Calculated properties

Calculations on a surface Zr atom (bonded to 6 O, and to O of the adsorbate; 0.9 Å below the adsorbate-free surface's top heavy atom; one of 2 alike) beside intact adsorbed CoCp(CO)2 on pristine (-111) facet of m-ZrO2 (adsorbed at a surface density of 0.75 × 10¹⁴ per cm²) with r2SCAN+rVV10 yield a min. Zr-O bond distance of 2.07 Å, a longest Zr–O bond length of 2.36 Å and a Zr(surface)-O(adsorbate) bond distance of 2.16 Å. Calculations on the tungsten (110) surface with a half-monolayer (2×1) oxygen overlayer in threefold hollow sites, after adsorption of 3.5 fluorine atoms per square nanometer (A = 1.13 nm² per surface cell) with r2SCAN+rVV10 yield a number of back bonds broken in the simulation cell of 0. With r2SCAN meta-GGA, we obtain for the V_Mo–He complex in MoN (Pnma, orthorhombic) (He coordinated by 6 N and 4 Mo) (remark: not checked against measurements) an Eb of interstitial He to the vacancy (no ZPE, Eb > 0 for attraction) of 3.03 eV and an interstitial He–vacancy binding energy including zero-point energy (positive = attractive) of 3.08 eV. Calculations on a missing Al atom adjacent to a Si-on-Al substitution in wurtzite AlN (P6_3mc, hexagonal) (charge 0, spin 1, about C1 symmetry, nucleus: N with 3 Al at 1.87 to 1.89 Å, with the most spin) with PBEsol on HSE06 geometries yield an a_iso(¹⁴N) of 10.2 MHz, a dipolar hyperfine coupling T of ¹⁴N (A∥ = A_iso + 2T) of 14.8 MHz, an e²Qq/h (¹⁴N) of 4.26 MHz and a local spin population from Voronoi analysis of 0.664 electrons. Calculations on the gas-phase dissociation NbF4(OtBu)⁺ (in loosely held pieces) → NbF3(OtBu)⁺ + F with ωB97M-V//ωB97X-D3(BJ) (remark: not checked against measurements) yield a dissociation energy D_0 of 2.60 eV. Calculations on an O atom (bonded to 3 Ga at 1.82 to 1.94 Å) in amorphous In-Ga oxide (In:Ga = 1:5) (defect-free, quenched sample 4) with LAK on r2SCAN geometries (remark: such values missed their lab check; a learned potential made the glass) yield a ¹⁷O C_Q of 3.97 MHz. Calculations on the etch step CH3Cl(g) → CH3 (near the surface, with no covalent bond to it) + Cl (on 3 Mo) (CH3Cl breaking its C-Cl bond) on defective monolayer MoS2 (one top-layer V_S per 16 top S sites) (1.40 nm² slab model) with transition-state theory on HSE06-D3(BJ)//r2SCAN+rVV10 (remark: not checked against measurements) yield a log10(r/s⁻¹) for barrier crossing per vacant site from the gas at 1 Torr and 25 °C of -4.5, a log10(r/s⁻¹) for barrier crossing per vacant site from the gas at 1 Torr and 250 °C of -1.5, a log10(r/s⁻¹) for barrier crossing per vacant site from the gas at 1 Torr and 600 °C of 0.3, a log10 of the elementary-step rate constant in s⁻¹ from the adsorbed state at T = 25 °C of -1.3, a log10 of the elementary-step rate constant in s⁻¹ from the adsorbed state at T = 250 °C of 3.9 and a log10 of the elementary-step rate constant in s⁻¹ from the adsorbed state at T = 600 °C of 6.7. With LAK on r2SCAN geometries, we obtain for an O atom (bonded to 3 Ga at 1.87 to 1.92 Å) (the higher in coupling of 2 such) in amorphous Ga2O3 (defect-free, quenched sample 8) (remark: such values missed their lab check; a learned potential made the glass) a ¹⁷O C_Q of 6.05 MHz.